DFT results

r2SCAN run on EuOsSi2 (space group P21/m) finished: energy liberated by reaction with solid Al = 0.48 eV per Al atom, relative mass increase Δm/m_0 for the first Al uptake step = 13.5 %